Calculated properties

Q: What does PBEsol give for FeOF in Pmn2₁?
A: The max. atomic moment is 3.20 Bohr magnetons, the saturation magnetic polarisation Js is 0.00 T and the energy change from FM to the most stable non-FM ordering is -334 meV per magnetic atom.
In the lab, FeOF (tetragonal, P42/mnm) shows an ordered moment of 4.8 μB (for Fe, neutron diffraction).

Task: estimate the r²SCAN+rVV10 result for Ni₈PbBi in Cm (remark: the magnetic order is undecided).
Answer: max. atomic moment 0.78 Bohr magnetons, saturation magnetic polarisation Js 0.36 T, modulus of the electron spin polarization P(EF) 58 % and energy change from FM to the most stable non-FM ordering 0.0 meV per magnetic atom